Computed values

## La<sub>2</sub>Te<sub>5</sub> in P2<sub>1</sub>/m, monoclinic, P at the Te position (site 5 of 5), site fraction 1/20
r2SCAN+D4 results
DOS within ~0.4 eV of E<sub>F</sub>: 0.208 states/eV per atom

## Ti<sub>2</sub>IrGe<sub>2</sub> in P4/mnc, tetragonal
DFT-LDA results
DOS within ~0.4 eV of E<sub>F</sub>: 0.691 states/eV per atom

## ordered Mg<sub>0.75</sub>Zn<sub>0.25</sub>La in P4/mmm, tetragonal, neutral Zn vacancy, 32-atom host supercell
r2SCAN+SOC results
DOS within ~0.4 eV of E<sub>F</sub>: 0.992 states/eV per atom

## NbWMo2Si8 in I4/mmm, neutral W-on-Mo antisite, 24-atom cell
MS2 results
DOS within ~0.4 eV of E<sub>F</sub>: 0.225 states/eV per atom